DFT results

## tetragonal perovskite barium titanate, Mo dopant on a Ba site
DFT-r2SCAN results
remark: the perfect host is probably unstable at 0 K; the spin is unsure
local magnetic moment on the Mo atom in charge state +1, within its PAW sphere: 2.50 μ_B